| formula | space group | method | remark | energy of mixing ΔE_mix (reference states: BeS and CuS, both in space group F-43m) [meV per atom] |
|---|---|---|---|---|
| cubic BeCu3S4 | P-43m | HSE | doubtful: it includes the strain energy of another functional's geometry | 12.60 |
| tetragonal BeCuS2 | P-4m2 | HISS | doubtful: it includes the strain energy of another functional's geometry | 40.13 |